Simulation summary

When Ca2ZrTiO6 [I4/m] is calculated with MACE-MPA-0 (machine-learned potential), the heat of formation is -3.30 eV/atom.
When TaScP2Cl2 [#10] (under an applied pressure of 4 GPa) is calculated with PBE+D3(BJ), the V/N is 18.0 Å³/atom.
We ran r2SCAN on CoFe [P-6m2] (+6.75% shear strain between [0001] and [11-20]) (remark: not the ground state) and found that its net magnetization is 2.29 μB per atom. Experiment gives unstrained CoFe (ordered CsCl type, Pm-3m) a saturation moment per atom of 2.5 μB (298 K, atomically ordered, approximate value).
When Cd4S2SeTe [Cm] (-3% biaxial strain in the (001) plane, other dimensions held) is calculated with LDA (remark: doubtful: the gap is so narrow that the bands may be inverted), the directionally averaged hole effective mass (harmonic mean) is 0.166 m₀.